First-principles data

The (H_i–Vac_O) defect complex in C-type scandia (charge -1) was studied in DFT-r2SCAN (remark: leaves out electrons in basins with no nucleus), where its Bader effective charge of an individual Sc atom at a distance of 3.0 Å from the defect center equals 1.65 e, its Bader effective charge of an individual O atom at a distance of 3.0 Å from the defect center equals -1.40 e, its average Bader charge of 2 Sc atoms 3.1 Å from the defect center equals 2.07 e, its average Bader charge of 2 O atoms 3.6 Å from the defect center equals -1.39 e, its Bader effective charge of an individual Sc atom at a distance of 4.6 Å from the defect center equals 2.07 e and its Bader effective charge of an individual Sc atom at a distance of 4.8 Å from the defect center equals 2.07 e.
The etch step *Ti + *OH + HCl(g) + H2O(g) → *Ti-Cl + H2O(g) + H2O(g) (HCl turning OH into H2O, with H2O as the proton's relay) on hydroxylated anatase TiO2 (001) surface, 4.7 terminal OH nm⁻² (1.28 nm² cell) was studied in ωB97M-V//r2SCAN+rVV10 (remark: not checked against measurements; a barrierless path may exist; a higher saddle may lie on the way; the saddle covers only a later part of the step), where its forward activation barrier starting from the adsorbed reactant equals 0.20 eV.
Within DFT-r2SCAN, interstitial H next to interstitial N in wurtzite AlN in P63mc (charge +1, C1 symmetry, local vibrational mode: the 4th highest of 4, a bend or wag of H across its bond to N) is found to have a fraction of the mode's kinetic energy localized on the defect's H atom of 0.92, a fraction of the mode's kinetic energy localized on the defect's N atom of 0.04 and a tilt of the defect H atom's oscillation direction away from the c-axis of 40 °.
Within B3LYP-D4/C-PCM, the intermediate in the aqueous cleavage of the Sn-O bond of Sn(CH3)2(OH)-OSn(OH)2CH3 (a cluster model of a tin-oxo resist) by HCl (3 further explicit waters, etchant at 1 mol/L, its parts already together, a path on which the metal first binds the new group; at this point: with the bond whole and a new group other than water on the metal) is found to have a Sn(central)–O(leaving) bond length of 2.267 Å, a length of the new Sn-Cl bond of 2.613 Å and an angle between the newly bound group and the leaving group at the reaction center of 170 °.
Within r2SCAN on HSE06 geometries, the (Si_La–N_O) defect complex in hexagonal lanthana (charge +3, spin 1/2, on the O site with 4 La at a mean 2.39 Å, about C1 symmetry, nucleus: La with 7 O at 2.33 to 2.80 Å and 1 N at 3.01 Å, 3.01 Å from the atom with the most spin) is found to have an atomic spin population (Voronoi partitioning) of 0.003 electrons.
The reaction Mg-O + H2 → Mg-H + H-O of one molecule with one Mg-O bond in amorphous phase of MgSiO3 (at one 2.01 Å bond picked for a low transition state, with the attacked Mg bonded to 4 O, and the leaving O to 1 Si and 3 Mg at angles of 88°, 91° and 122° to the bond) was studied in PBE0-D3(BJ) on r2SCAN+rVV10 geometries (remark: a learned potential made the glass), where its calculated supercell bandgap at the Γ point prior to insertion of the molecule equals 6.43 eV, its calculated Γ-point electronic gap of the cell in the initial state (molecule in place, not yet reacted) equals 6.47 eV and its calculated HOMO–LUMO gap of the product cell at Γ equals 5.74 eV.
The (Ta_Hf–Lu_Hf) defect complex in baddeleyite-type hafnia (charge +1, spin 1/2, about C1 symmetry, nucleus: O with 3 Hf at 2.03 to 2.16 Å, 2.74 Å from the atom with the most spin) was studied in DFT-HSE06, where its ¹⁷O principal hyperfine coupling constant (smallest in magnitude) equals 0.22 MHz, its intermediate-magnitude principal value of the ¹⁷O hyperfine tensor equals 0.61 MHz, its largest-magnitude principal value of the ¹⁷O hyperfine tensor equals -31.7 MHz and its core-polarization contribution to the ¹⁷O isotropic hyperfine coupling constant equals 9.00 MHz.
N on S's site next to Nb on W's site in 2H-WS2 in P63/mmc (2H polytype, at the measured lattice, charge 0, Cs symmetry, local vibrational mode: the 2nd highest of 5) was studied in DFT-r2SCAN, where its ν_harm equals 592 cm⁻¹ and its harmonic frequency ω with nitrogen-15 substituted for the defect's nitrogen-14 atom equals 573 cm⁻¹.